Q: What does RPBE give for fcc Cu asymmetric Σ75 grain boundary (3 4̄ 0)/(2 1̄1 10) (52.2°) with interstitial O (MLFF-screened site, rank 1 out of 96 counting from the most stable, areal solute concentration 1.04 atoms/nm²) (remark: not checked against measurements; may depend on the cell's size)?
A: The energy of segregation from the most favorable bulk Cu site (negative for exothermic segregation) is -1.01 eV.